DFT results

Crystal	Space group	System	Theory	Remark	Result
β-Si3N4(10-10) with 4.5 NH2 and 4.5 NH per nm², after F-for-NH2 exchange at 4.5 per nm²	-	reaction NH2(surface) + HF(g) → F(surface) + NH3(g), surface area of 1.32 nm² per cell	RPBE//r2SCAN+rVV10	not checked against measurements	mean reaction energy (from zero up to this coverage) -1.09 eV; mean reaction energy (from 3.0 per nm² up to this coverage) -0.98 eV
Cr atom inserted into amorphous Si3N4	-	q = 0, mean over supercells	r2SCAN	a learned potential made the glass	Bader charge of Cr (at the transition state of migration) 1.17 e; net spin moment (at the transition state of migration) 4 μB; distance from Cr to its nearest atom (at the transition state of migration) 2.01 Å; strain energy of the glass (at the transition state of migration) 5.07 eV
gallium zinc oxide (amorphous, 2 Ga per 1 Zn)	-	O atom (neighbours Ga at 1.97 Å (which has 4 O), Zn at 1.97 Å (4 O), Zn at 2.10 Å (4 O), Zn at 2.11 Å (4 O); 3.89 Å from the defect) at an O vacancy (charge 0; the missing O was bonded to 3 Ga; nearest metals Ga at 1.6 Å, Ga at 1.7 Å, Zn at 3.4 Å, Zn at 3.4 Å and Ga at 3.5 Å)	HSE06 on r2SCAN geometries	such values missed their lab check; a learned potential made the glass; includes a lasting rearrangement of the glass; the sign means little, as η is near 1	quadrupole coupling C_Q of ¹⁷O 3.62 MHz; field-gradient asymmetry η 0.97
the gas-phase ligand exchange WH2(O)F2 + BH3 → WH3(O)F + BH2F	-	-	transition-state theory with Eckart tunneling on r2SCAN-D4//ωB97X-D3(BJ)	not checked against measurements; in ωB97M-V at 300 °C it's limited by collisions, so only an upper bound; overstated, as the saddle lies below the reactants	log10 of the rate constant in cm³ molecule⁻¹ s⁻¹ (100 °C, high-pressure limit) -9.2; log10 of the rate constant in cm³ molecule⁻¹ s⁻¹ (200 °C, high-pressure limit) -9.2; log10 of the rate constant in cm³ molecule⁻¹ s⁻¹ (300 °C, high-pressure limit) -9.1; log10 of the rate constant in cm³ molecule⁻¹ s⁻¹ (400 °C, high-pressure limit) -9.1
θ-aluminum oxide	-	Hf–F complex (Hf_Al–F_O), charge -1, spin 1/2, on the O site with 3 Al at a mean 1.83 Å and the Al site with 6 O at a mean 1.93 Å, about C1 symmetry, nucleus: F with 2 Al at 1.88 to 1.93 Å and 1 Hf at 2.20 Å, part of the defect, 2.2 Å from the atom with the most spin	r2SCAN on HSE06 geometries	in a test radical the isotropic part was over 25% off the all-electron value	isotropic ¹⁹F hyperfine coupling a 75.6 MHz; axial ¹⁹F hyperfine coupling b (A∥ = a + 2b) 34.0 MHz
molybdenum (Mo)	#229	substitutional-interstitial Ti-B pair (Ti on the Mo site), supercell of 108 sites, pair distance 1.98 Å, 4 shared host neighbours, B with 5 neighbouring Mo	r2SCAN	-	change in the relaxation volume on pairing -0.8 Å³; largest displacement of a host atom 0.41 Å; Bader charge of Ti 1.19 e; shortest Ti-Mo distance 2.60 Å; displacement of Ti off the lattice site 0.41 Å; Bader charge of B -1.12 e
CHCCCHCCO adsorbed on the Ir(100) surface	-	-	RPBE//rev-vdW-DF2	the same calculation in rev-vdW-DF2 missed its lab check	formation energy (against CH4(g), H2O(g) and H2(g)) 8.51 eV
otherwise H-passivated Ge(001)-2×1 surface	-	reaction SiH2Cl2(g) → SiH2Cl* + Cl* (dissociative adsorption; SiH2Cl goes to the Ge atom and Cl to the Ga atom) at the two atoms of one dimer (bare Ge and bare Ga), A = 2.56 nm² per surface cell	HSE06-D3(BJ)//r2SCAN+rVV10 with a ωB97M-V cluster correction	not checked against measurements	adsorption energy before reaction (negative if bound) -0.66 eV